First-principles data

Q: What does r2SCAN+rVV10 give for the (112̄0) surface of rhombohedral AlInSb₂ in No. 160 (AlInSb2 termination above AlInSb2, from the bulk band edges)?
A: The VBM depth below vacuum is 4.76 eV.

Task: estimate the DFT-HSE06 result for the (010) surface of orthorhombic SiS2 in Ibam (ending in S over Si, from the bulk band edges).
Answer: VBM depth below vacuum 6.87 eV

Task: estimate the DFT-HSE06 result for the (110) surface of In3GaSb4 in I-42m (ending in Sb over 2 In, from the bulk band edges).
Answer: VBM depth below vacuum 4.77 eV

Task: estimate the DFT-r2SCAN result for the (110) surface of Zn2InTaN4 in Pmn21 (ending in In over N, from the bulk band edges).
Answer: VBM depth below vacuum 5.40 eV